When orthorhombic Li25PdTe13 [Pmmm] is calculated with r²SCAN, the magnetic moment per atom is 0.00 Bohr magnetons per atom. We ran r²SCAN on trigonal Al6ON3 [P3m1] and found that its theoretical band gap is 0.00 eV.